Simulation summary

## Ge-III, (001) facet, H-capped slab of thickness 8.9 Å
DFT (r2SCAN) results
remark: doubtful: it includes the strain energy of another functional's geometry
E_surf with the bulk solid and H₂ molecules as reference states: 0.398 J/m²

## Si, (111) facet, H-capped slab of thickness 6.3 Å
DFT-PBE results
E_surf with the bulk solid and H₂ molecules as reference states: 0.087 J/m²

## zinc-blende Si₀.₅Sn₀.₅, (110) facet, H-capped slab of thickness 10.7 Å
DFT-PBE results
E_surf with the bulk solid and H₂ molecules as reference states: 0.286 J/m²

## 4H-SiC, (10-10) facet, H-capped slab of thickness 8.0 Å
DFT-PBE results
E_surf with the bulk solid and H₂ molecules as reference states: -0.068 J/m²

## Si2GeSn in R3m, (11-20) surface, 6.2 Å film, hydrogen-capped
PET-OMat-S (machine-learned potential) results
E_surf with the bulk solid and H₂ molecules as reference states: 0.064 J/m²

## ordered Ge₀.₇₅Si₀.₂₅ in C2/m, (110) facet, H-capped slab of thickness 11.4 Å
DFT-PBEsol results
E_surf with the bulk solid and H₂ molecules as reference states: 0.359 J/m²

## ordered Ge₀.₄Si₀.₆ in C2/m, (001) facet, H-capped slab of thickness 10.6 Å
DFT-PBEsol results
E_surf with the bulk solid and H₂ molecules as reference states: 0.462 J/m²

## zinc-blende Si₀.₅Ge₀.₅, (110) facet, H-capped slab of thickness 15.9 Å
DFT-PBE results
E_surf with the bulk solid and H₂ molecules as reference states: 0.239 J/m²